compound; space group; system; method; remark; result
PtAu5; C2/m; at 12 GPa; r2SCAN; -; electronic density of states near the Fermi level (within about 0.2 eV) 0.320 states/eV per atom
Ag2In2Se3Te; C2, monoclinic; -; r2SCAN; -; V/N 29 Å³/atom
HfPd5; Cmmm, orthorhombic; -; SevenNet-l3i5 (machine-learned potential); -; V/N 16 Å³/atom
LaPtIn3; I4mm, tetragonal; -; PET-OMAD-S (machine-learned potential); doubtful: it relaxed to a cell whose proportions differ from the given one's by over 8%; "Hill shear modulus 28.09 GPa; Hill-averaged Young's modulus 74.53 GPa; stiffness matrix element C11 98.82 GPa; stiffness matrix element C12 62.55 GPa; stiffness matrix element C13 52.90 GPa; stiffness matrix element C33 110.1 GPa"